Calculated properties

zinc-blende GaAs [#216], Mg–vacancy complex (Mg_Ga–V_As), charge state +2 | r2SCAN meta-GGA (remark: such values missed their lab check; one k-point can split like atoms by about 0.3 eV) | average change in arsenic 3d binding energy from its perfect-crystal value for 3 atoms 3.1 Å from the defect center (initial-state approximation): -0.06 eV | average change in arsenic 3d binding energy from its perfect-crystal value for 4 atoms 4.3 Å from the defect center (initial-state approximation): 0.59 eV | average change in arsenic 3d binding energy from its perfect-crystal value for 3 atoms 5.2 Å from the defect center (initial-state approximation): 0.63 eV